Calculated properties

Compound	Symmetry	Functional	E_f [eV/atom]
La-Sn-Ga compound La3Sn2Ga	P-3m1, #164	DFT (LDA)	-0.6